DFT results

Formula, Functional, Volume [Å³/atom]
zinc-blende Si0.5Ge0.5, PET-MAD-S 1.6 (machine-learned potential), 21.4